Within rev-vdW-DF2, an ordered monolayer of the sulfonic acid C10H5F17O3S (R-SO3H → RSO3* + ½ H2, R = 1H,1H,2H,2H-perfluorodecyl) on unmodified TiN (100) surface (coverage 3.2 molecules nm⁻², 2 per surface cell) is found to have a number of tail bonds in the gauche conformation of 0 per cell, an average number of bonds anchoring the adsorbate to the surface of 2 per molecule and an average length of the bonds between the molecule's oxygen and surface titanium of 2.12 Å.
Within LAK on r2SCAN geometries, an O atom (bonded to 1 In, 1 Ga and 1 Zn; to 1 In, 2 Ga and 1 Zn without the defect; 3.15 Å from the defect) at an O vacancy with one H 2.1 Å away (charge -1; as H on metal; the missing O was bonded to 1 In, 1 Ga and 1 Zn; the metals nearest to the vacant site are Zn at 1.5 Å, Ga at 1.6 Å, In at 2.4 Å, Ga at 3.1 Å and Zn at 3.3 Å) in amorphous 1:3:2 indium-gallium-zinc oxide (remark: such values missed their lab check; a learned potential made the glass; the structure isn't a minimum in HSE06; metals trap two of the electrons, and in HSE06 such forms are almost never as stable as charge +1) is found to have an oxygen-17 quadrupolar coupling C_Q of -3.06 MHz.
Within ωB97M-V/SMD//B3LYP-D4, the aqueous reaction between the OH⁻ anion and Si(OH)$_{3}$-F that breaks the Si–F bond (microsolvated with 1 extra H2O, 1 mol·L⁻¹ etchant, associative (via adduct)) (remark: this method missed its lab check; with so few waters the barrier may be far off) is found to have a maximum Gibbs energy rise from the reactants or any minimum to a later transition state at 25 °C of 45.6 kJ/mol and a log10 of the pseudo-first-order Eyring rate constant per bond in s⁻¹ at 25 °C and 1 mol/L etchant of 4.8.
Au at the Hf position (AuHf) in baddeleyite-type HfO$_{2}$ (q = -3, Au relaxed into a vacancy–Au_i-like complex, phonon–electron scattering omitted, n$_{def}$ = 1 × 10^20 cm^-3, directional avg.) was studied in HSE06 (partly with r2SCAN force constants) + T-matrix and Boltzmann transport (remark: the same calculation in r2SCAN missed its lab check on dopants that give free carriers; the defect's scattering is probably a little low; the host's anharmonic force constants fit less well than usual), where its relative reduction in κ$_{ph}$ (300 K) equals 37 % and its 300 K thermal resistivity rise due to defects equals 45 m K/kW.
An O atom (bonded to 2 Ga and 2 Zn; 3.07 Å from the defect) at an O vacancy (charge 0; the missing O was bonded to 2 Ga and 2 Zn; nearest metals Ga at 1.5 Å, Zn at 1.6 Å, Zn at 2.3 Å, Ga at 2.7 Å and Ga at 3.5 Å) in amorphous In-Ga-Zn oxide (In:Ga:Zn = 1:3:6) was studied in r2SCAN meta-GGA (remark: such values missed their lab check; a learned potential made the glass), where its oxygen-17 quadrupolar coupling C_Q equals -1.94 MHz and its η$_{Q}$ equals 0.37.
a Si dangling bond (backed by two O and one Si) with added OH near the interface of SiO2 on Si(111) (1.4 Å into the amorphous SiO2 from interface 1) was studied in HSE06 hybrid DFT (remark: one site in one model; the site was built around H, so may be tight; a lower structure may be missing; not checked against measurements), where its binding energy with respect to a gas-phase OH radical, positive when bound, with charge q = 0 before and after equals 5.68 eV, its binding energy of OH (positive for bound) referenced to the free OH radical, E$_{F}$ at the valence-band maximum of Si equals 5.04 eV, its E$_{b}$ relative to an isolated OH radical (positive if bound), E$_{F}$ at midgap of Si equals 5.60 eV and its passivation energy relative to a free OH radical (positive for binding), E$_{F}$ at the conduction-band edge of Si equals 5.68 eV.
the aqueous cleavage of the B-O bond of BF2-OSi(OH)3 (a cluster model of borosilicate glass) by H3PO4 (3 further explicit waters, etchant at 1 mol/L, associative path) was studied in ωB97M-V/C-PCM//B3LYP-D4 (remark: this method missed its lab check; no saddle was found, so a constrained structure stands in for it), where its ΔG$_{TS2}$ (B-O breaking + H transfer, T = 25 °C, relative to the free reactants) equals 50.1 kJ/mol.
Within HSE06 on r2SCAN geometries, c-BN:Se (F-43m) with Se_N on 6.25% of N sites, 5.3×10²¹ cm⁻³ (periodic dopants in charge state q = 0, undoped lattice parameters from r2SCAN, w/o SOC) (remark: this method missed its lab check) is found to have a calculated change in the gap between the host-like VBM and CBM on doping of -0.883 eV.
Within r2SCAN-D4//ωB97X-D3(BJ), the gas-phase ligand exchange MoO2(acac)2 + BH3 → MoH(O)2(acac) + BH2OC(CH3)(CHC(CH3)(O)) (acac: acetylacetonate) (remark: not checked against measurements) is found to have a H(TS) − ΣH(isolated starting reactants) at 298 K for step 2 of 2 on the singlet path of 3.1 kJ/mol.
Within DD-PBE0 on r2SCAN geometries, an extra Ba atom in amorphous La2O3 (charge +2, mean over cells) (remark: not checked against measurements; a learned potential made the glass; the glass settles at the lowest site, which raises the barrier; a lower path may be missing) is found to have a migration energy barrier to a distance of 10 Å, referenced to the lowest site of 4.32 eV.
Within r2SCAN ΔSCF, Sn at the Ga position neighboring Se at the As position (SnGa–SeAs) in cubic GaAs (charge 0, atom: Sn with 3 As at 2.68 to 2.69 Å and 1 Se at 3.17 Å, part of the defect) (remark: such values missed their lab check, which had only other elements; one k-point can split like atoms by about 0.3 eV) is found to have a Sn 3d BE shift referenced to the tin-on-gallium defect with charge +1 of -1.34 eV, an initial-state Sn 3d binding-energy shift with respect to the Sn_Ga defect with charge +1 of -1.40 eV and a final-state relaxation contribution to the Sn 3d BE shift (reference: Sn on the Ga sublattice at charge +1) of 0.06 eV.
A Sn atom (bonded to 4 N, and to 2 Cu of the surface) of intact adsorbed Sn(NMe2)4 on Cu(111) (clean surface) (adsorbed at an areal density of 0.67/nm²) was studied in PBEsol ΔSCF on r2SCAN+rVV10 geometries (remark: not checked against measurements; partly dissociated, with a bond stretched by over 18%; at best metastable, as a reacted form is lower), where its core-level Sn 3d5/2 binding-energy shift (relative to Sn bonded to 4 N in gaseous Sn(NMe2)4, after adding the adsorbate-free surface's work function) equals -1.41 eV.